H_O in a-InZnO (In:Zn = 1:2) (Fermi level at E_c, μ referenced to ½E[O2] and ½E[H2]) was studied in HSE06 (remark: a learned potential made the glass; not checked against measurements), where its root-mean-square deviation of the formation energy from its site average, charge +1 equals 0.27 eV.
Within HSE06, an O vacancy filled by one H in amorphous In-Ga-Zn oxide, In:Ga:Zn atomic ratio 2:1:3 (Fermi level at E_c, μ referenced to ½E[O2] and ½E[H2]) (remark: a learned potential made the glass; not checked against measurements) is found to have a root-mean-square deviation of the formation energy from its site average, charge +1 of 0.39 eV.
N_O in amorphous In-Ga-Zn-O (In:Ga:Zn = 3:2:1) (Fermi level at E_c, μ referenced to ½E[N2] and ½E[O2]) was studied in HSE06 (remark: a learned potential made the glass; not checked against measurements, and a related check on crystals missed; a single hole may be bound too weakly), where its root-mean-square deviation of the formation energy from its site average, charge 0 equals 0.22 eV.
an O vacancy holding one H in amorphous Ga2O3 (Fermi level at the conduction band minimum, against ½O2 and ½H2) was studied in DD-PBE0 (remark: a learned potential made the glass; not checked against measurements), where its root-mean-square deviation of the formation energy from its site average, charge +1 equals 0.43 eV and its root-mean-square deviation of the formation energy from its site average, charge -1 equals 0.40 eV.
an O vacancy in amorphous In-Ga oxide (In:Ga = 2:1) (Fermi level at the conduction band minimum, against ½O2) was studied in DD-PBE0 (remark: a learned potential made the glass; not checked against measurements; some of its traps are shallow in r2SCAN, and may ionise in a larger cell), where its root-mean-square deviation of the formation energy from its site average, charge 0 equals 0.46 eV.
an O vacancy holding one H in amorphous InGaZnO4 (cooled at 3 K/ps) (Fermi level at the conduction band minimum, against ½O2 and ½H2) was studied in HSE06 (remark: a learned potential made the glass; not checked against measurements), where its root-mean-square deviation of the formation energy from its site average, charge +1 equals 0.43 eV.
an O vacancy that has trapped two H in amorphous In–Ga–Zn oxide of composition In:Ga:Zn = 3:1:1 (Fermi level at E_c, μ referenced to ½E[O2] and ½E[H2]) was studied in HSE06 (remark: a learned potential made the glass; not checked against measurements), where its root-mean-square deviation of the formation energy from its site average, charge +2 equals 0.63 eV and its root-mean-square deviation of the formation energy from its site average, charge 0 equals 0.60 eV.
Within HSE06, oxygen vacancy in amorphous In–Ga–Zn–O (In:Ga:Zn = 5:1:6) (E_F at the CBM, referenced to ½O2) (remark: a learned potential made the glass; not checked against measurements) is found to have a root-mean-square deviation of the formation energy from its site average, charge +2 of 0.61 eV.
F_O in amorphous In-Ga-Zn-O (In:Ga:Zn = 2:3:1) (Fermi level at E_c, μ referenced to ½E[F2] and ½E[O2]) was studied in HSE06 (relaxed in HSE06) (remark: a learned potential made the glass; not checked against measurements; some of its traps are shallow in r2SCAN, and may ionise in a larger cell), where its root-mean-square deviation of the formation energy from its site average, charge -1 equals 0.70 eV.
interstitial Cl in amorphous In-Ga-Zn oxide (In:Ga:Zn = 5:1:3) (Fermi level at the conduction band minimum, against ½Cl2) was studied in r2SCAN (remark: a learned potential made the glass; not checked against measurements), where its root-mean-square deviation of the formation energy from its site average, charge -1 equals 0.40 eV.
Within HISS, chlorine interstitial defect in amorphous In-Ga-Zn oxide of metal composition In:Ga:Zn = 1:3:2 (E_F at the CBM, referenced to ½Cl2) (remark: a learned potential made the glass; not checked against measurements) is found to have a root-mean-square deviation of the formation energy from its site average, charge -1 of 0.39 eV.
Within HSE06, N on O's site in amorphous Ga-Zn oxide (Ga:Zn = 1:5) (Fermi level at the conduction band minimum, against ½N2 and ½O2) (remark: a learned potential made the glass; not checked against measurements, and a related check on crystals missed; a single hole may be bound too weakly) is found to have a root-mean-square deviation of the formation energy from its site average, charge 0 of 0.18 eV.
chlorine interstitial defect in amorphous In-Ga-Zn oxide of metal composition In:Ga:Zn = 1:2:1 (E_F at the CBM, referenced to ½Cl2) was studied in HSE06 (remark: a learned potential made the glass; not checked against measurements), where its root-mean-square deviation of the formation energy from its site average, charge -1 equals 0.59 eV.
an O vacancy binding two H atoms in amorphous In-Ga-O (In:Ga = 3:1) (Fermi level at E_c, μ referenced to ½E[O2] and ½E[H2]) was studied in HSE06 (remark: a learned potential made the glass; not checked against measurements), where its root-mean-square deviation of the formation energy from its site average, charge +2 equals 0.50 eV and its root-mean-square deviation of the formation energy from its site average, charge 0 equals 0.27 eV.
Cl_O in amorphous In-Ga-Zn-O (In:Ga:Zn = 1:1:2) (Fermi level at E_c, μ referenced to ½E[Cl2] and ½E[O2]) was studied in DD-PBE0 (remark: a learned potential made the glass; not checked against measurements; some of its traps are shallow in r2SCAN, and may ionise in a larger cell), where its root-mean-square deviation of the formation energy from its site average, charge -1 equals 1.23 eV.
Within r2SCAN, H_O in a-InZnO (In:Zn = 1:5) (Fermi level at E_c, μ referenced to ½E[O2] and ½E[H2]) (remark: a learned potential made the glass; not checked against measurements; some of its traps are shallow in r2SCAN, and may ionise in a larger cell) is found to have a root-mean-square deviation of the formation energy from its site average, charge -1 of 0.51 eV.